Formula, Case, Functional, Remark, Charge state at the electrode's Fermi level [e], Number of Bader electrons that the electrode gains from the defect, "Length of the La atom's shortest bond, to O [Å]", Bader charge of the La atom [e]
La substituting for Hf in a TiN(001)/monoclinic HfO2(010)/TiN(001) stack, "within the monoclinic HfO2 layer, d = 8.3 Å from the electrode's outermost plane, interface 1, 7 O neighbours, 9.4×10¹³ cm^-2", HSE06, one site in one model, -1, -0.46, 2.24, 2.18